Calculated properties

| Crystal | Space group | System | Theory | Remark | Result |
|---|---|---|---|---|---|
| BaSe2O | P-42_1m | - | DFT (PBEsol) | - | DOS within ~0.2 eV of E_F 0.368 states/eV per atom |
| Sn2NbSe3Te3 | P3m1 | - | v2-sregTM | - | DOS within ~0.2 eV of E_F 0.495 states/eV per atom |
| TaRe2S4Se2 | P3m1 | - | vdW-DF3-opt2 | - | DOS within ~0.2 eV of E_F 0.735 states/eV per atom |
| YAgCuGa | F-43m | - | DFT (PBEsol) | - | DOS within ~0.2 eV of E_F 0.330 states/eV per atom; avg. Fermi velocity v_F 7.127 10⁵ m/s; Voigt–Reuss–Hill shear modulus 8.41 GPa; E_VRH 24.52 GPa; elastic stiffness c11 116.2 GPa; elastic stiffness c12 86.86 GPa |
| Pt2CoAl2 | I4/mmm | - | DFT-LDA | - | DOS within ~0.2 eV of E_F 0.942 states/eV per atom; near-E_F spin polarization -70.70 %; highest spin moment of any atom 1.538 μB |
| Nb2MoSe2Te4 | P3m1 | - | r2SCAN meta-GGA | - | DOS within ~0.2 eV of E_F 0.709 states/eV per atom |
| UAuCu4 | F-43m | - | r2SCAN meta-GGA | - | DOS within ~0.2 eV of E_F 1.315 states/eV per atom; near-E_F spin polarization 60.34 %; highest spin moment of any atom 2.057 μB |
| Ni7GaAs2 | I4/mmm | - | mBEEF | - | DOS within ~0.2 eV of E_F 0.414 states/eV per atom |
| Zr2NbSi2 | P4/mbm | -3.6% uniaxial strain along [110], other dimensions held | SG4 | - | DOS within ~0.2 eV of E_F 0.402 states/eV per atom; E(ε) − E(0) 24.90 meV per atom; uniaxial stress σ (positive in tension) -12.94 GPa |
| Ta7Ni | I4/mmm | at 4.5 GPa | LAK | - | DOS within ~0.2 eV of E_F 0.675 states/eV per atom |
| Pt3Ni4Cu | I4/mmm | at 15 GPa | DFT (PBEsol) | - | DOS within ~0.2 eV of E_F 1.622 states/eV per atom; near-E_F spin polarization -26.80 %; highest spin moment of any atom 0.341 μB |
| InGa2AlP2N2 | P2 | - | AM05 | - | DOS within ~0.2 eV of E_F 0.069 states/eV per atom |
| A15 V3Ge | Pm-3n | +2.25% shear strain between [001] and [110] | HSE12 | - | DOS within ~0.2 eV of E_F 0.688 states/eV per atom; E(ε) − E(0) 0.478 meV per atom; tangential stress 0.986 GPa |
| Ag2Cu3In5 | P3m1 | on the lattice of Ni2Cu3In5 | AM05 | doubtful | DOS within ~0.2 eV of E_F 0.324 states/eV per atom |
| Mo2ZnC | R3m | - | GAM | - | DOS within ~0.2 eV of E_F 0.605 states/eV per atom; avg. Fermi velocity v_F 3.833 10⁵ m/s |
| ScTiIr2 | P4/mmm | - | DFT-LDA | - | DOS within ~0.2 eV of E_F 0.575 states/eV per atom; avg. Fermi velocity v_F 4.253 10⁵ m/s |